First-principles data

Within r²SCAN on HSE06 geometries, a Rh atom occupying a Hf lattice site in m-HfO₂ (charge +2, spin 3/2, about C1 symmetry, nucleus: O with 1 Rh at 2.13 Å and 3 Hf at 2.20 to 2.45 Å, 2.13 Å from the atom with the most spin) (remark: a lower, rearranged state exists) is found to have a nuclear quadrupole coupling constant of ¹⁷O of -4.28 MHz and a spin density integrated over the atom's Voronoi cell of 0.064 electrons.